Task: estimate the r²SCAN result for Rh (Fm-3m) (in tension along [110], other stresses relaxed).
Answer: minimum Rh–Rh distance at maximum stress among atoms that are neighbors in the unstrained crystal 2.66 Å and longest Rh–Rh bond length at peak stress (bonds as defined in the unstrained crystal) 2.96 Å